First-principles data

r2SCAN meta-GGA predicts that monoclinic CsRbTlAlS4 (space group C2, no. 5) has a heat of formation of -1.11 eV per atom.
r2SCAN meta-GGA predicts that the (10-1) facet of monoclinic Sc5Zr2B13 (space group Pm, no. 6) has a surface energy γ of 2.42 J/m2.
r2SCAN+rVV10 predicts that the (001) surface of CsRu4GaAl2Ge (space group P4/nmm) has a surface energy γ of 0.11 J/m2.
band alignment in G0W0 (on r2SCAN's bands) gives the (100) surface of Pr2VO4(AsO4) (space group I-4m2) (remark: 4f levels left out) a G0W0 ionization potential of 9.15 eV and a one-shot GW electron affinity at the most stable facet of 3.11 eV.
HSE06 hybrid DFT gives orthorhombic La5B4N9 (space group Pbcm, no. 57) a calculated smallest direct band-gap energy Eg,dir of 2.20 eV and a calculated fundamental gap including spin–orbit effects of 2.20 eV.
r2SCAN meta-GGA predicts that rhombohedral ZrTaC2 (space group R-3m, no. 166) has a crystallographic density Dx of 10.26 g/cm3, an energy relative to the most stable decomposition products of -18 meV per atom, a cohesive energy (E_coh) of 8.09 eV per atom and a density of states at the Fermi energy of 0.27 per eV per atom.
r2SCAN+rVV10 gives Mg5Zn7O12 (space group Pm) a CB to CB+1 separation ΔE at the CBM k-point of 2.84 eV, a minimum splitting between the top two valence bands near the VBM of 0.00 eV, an effective hole mass mh* along the direction of smallest mass of 3.55 m0, a largest principal effective mass of holes of 4.29 m0, an absolute VBM offset between spin channels of 0.00 eV and a separation ΔE between the top valence band and the next lower band at the hole band edge of 0.00 eV.
DFT (PBEsol) predicts that the (10-12) facet of trigonal Y6PtCu23Zn6 (space group P3m1, no. 156) has a surface energy γ of 1.61 J/m2.